DFT-PBEsol predicts that O diffusion along the symmetric tilt grain boundary of hcp Ru with boundary plane (10-13) and tilt axis [1-210] (remark: the same calculation in r2SCAN missed its lab check) has a substitutional O energy relative to the most stable O site there of 0.52 eV and an excess energy of O on an interstitial site over the most favorable O configuration there of 0.00 eV.
DFT-PBEsol gives O migration along a Σ3 [1-10](112) symmetric tilt boundary of bcc-Mo (remark: the same calculation in r2SCAN missed its lab check) a substitutional O energy relative to the most stable O site there of 1.47 eV and an excess energy of O on an interstitial site over the most favorable O configuration there of 0.00 eV.